r2SCAN+rVV10 gives Bi$_{2}$IrO$_{5}$ (C2/m) a V/N of 13.6 Å³ per atom. r2SCAN gives Be$_{13}$C$_{5}$N$_{2}$ (I$\bar{4}$m2) a V/N of 6.8 Å³ per atom. r2SCAN predicts that ZnInGeN3 (Pna21) has a V/N of 12.7 Å³ per atom. r2SCAN gives InWO (P-3) a V/N of 16.6 Å³ per atom. r2SCAN predicts that BaWF$_{8}$ (Pmma) has a V/N of 13.2 Å³ per atom. r2SCAN+rVV10 gives BiMoSbSe5 (P1) a V/N of 27.2 Å³ per atom. r2SCAN gives Ca2OTe (Cmcm) a V/N of 24.0 Å³ per atom. r2SCAN predicts that MgInZrN$_{3}$ (Imm2) has a V/N of 11.8 Å³ per atom. r2SCAN gives LuFe$_{4}$B (P6/mmm) a V/N of 12.7 Å³ per atom. r2SCAN+rVV10 predicts that Zn2NiPtS4 (P42nm) has a V/N of 18.5 Å³ per atom. r2SCAN gives InHf$_{3}$N$_{5}$ (Cmcm) a V/N of 12.1 Å³ per atom. r2SCAN predicts that Ti$_{3}$WN$_{6}$ (P$\bar{3}$) has a V/N of 13.1 Å³ per atom.